Computed values

With r²SCAN+rVV10, we obtain for Hf(NEtMe)4 adsorbed on Si0.5Ge0.5(100), with OH on each dimer's Si and H on its Ge, on alternate sides of the row (coverage 0.41 per nm², intact) (remark: not checked against measurements; one random arrangement of the alloy; at best metastable, as a reacted form is lower in r2SCAN+rVV10) an adsorption energy (negative if bound) of -1.06 eV.
Calculations on a pair made of substitutional Sc on the Hf site and substitutional C on the O site (Sc_Hf–C_O) in ordered Hf0.5Zr0.5O2 (Pc) (polar orthorhombic phase, Hf and Zr in alternate (001) planes, charge 0, spin 1/2, on the O site with 2 Hf and 1 Zr at a mean 2.11 Å, about C1 symmetry, nucleus: Zr with 6 O at 2.04 to 2.34 Å and 1 C at 2.36 Å, 2.36 Å from the atom with the most spin) with HSE (remark: this charge is never the stable one; the isotropic part is numerically unsure by about 3 MHz; the isotropic part lacks core polarization) yield a principal ⁹¹Zr hyperfine value (smallest in size) of -71.8 MHz, a principal ⁹¹Zr hyperfine value (middle in size) of -72.0 MHz and a principal ⁹¹Zr hyperfine value (largest in size) of -98.6 MHz.
Calculations on the reaction Si-N + HBr → Si-Br + H-N of one molecule with one Si-N bond in Si4O5N2 in the amorphous state (at one 1.75 Å bond picked for a low product, with the attacked Si bonded to 2 O and 2 N, and the leaving N to 3 Si at angles of 88° and 137° to the bond) with PBE0-D3(BJ) on r²SCAN+rVV10 geometries (remark: not checked against measurements; a learned potential made the glass) yield an energy of the molecule beside the bond before it reacts (relative to the free gas and the empty glass) of -0.31 eV.
With PBEsol on HSE06 geometries, we obtain for a pair made of substitutional O on the N site and substitutional Ge on the Al site (O_N–Ge_Al) in wurtzite AlN (charge +1, spin 1/2, about Cs symmetry, nucleus: Al with 1 O at 1.84 Å and 3 N at 1.86 to 1.89 Å, 3.3 Å from the atom with the most spin) (remark: this charge is never the stable one; the isotropic part lacks core polarization) an isotropic ²⁷Al hyperfine coupling a of -3.61 MHz and an axial ²⁷Al hyperfine coupling b (A∥ = a + 2b) of 0.64 MHz.
Calculations on an unsupported 1.12-nm-thick nanosheet with (0001) faces, made of hexagonal Re (P6_3/mmc) (5 atomic layers, 300 K, current along [11-20]) with r²SCAN (remark: not checked against measurements) yield a ballistic conductance per width (Fermi level shifted by -0.2 eV) of 16.6 G₀/nm, a ballistic conductance per width (Fermi level shifted by -0.1 eV) of 17.6 G₀/nm, a ballistic conductance per width (Fermi level shifted by +0.1 eV) of 18.2 G₀/nm and a ballistic conductance per width (Fermi level shifted by +0.2 eV) of 18.2 G₀/nm.
With RPBE on r²SCAN geometries, we obtain for substitutional Os on the Ti site (Os_Ti) in tetragonal Ti2CN (I4_1/amd) (an ordered alloy) (remark: not checked against measurements) a solution energy (against bulk Os and bulk Ti) of 4.39 eV.
With LAK on r²SCAN geometries, we obtain for InN (P63mc) with O on 1.39% of the N sites (4.5×10²⁰ cm⁻³) (periodic array of neutral dopants, at the undoped r2SCAN lattice, no spin-orbit coupling) (remark: not checked against measurements) a number of free electrons per dopant of 1.
Calculations on N,F-codoped polar orthorhombic HfO2 (Pca2_1) with N on 3.12% and F on 3.12% of the anion sites (stress-free, Hf32O60N2F2 cell, uniform polarization reversal with the polar and spacer layers swapping roles) with r²SCAN+rVV10 (remark: not checked against measurements; another path to the same state is lower) yield a switching barrier of 109.1 meV per formula unit.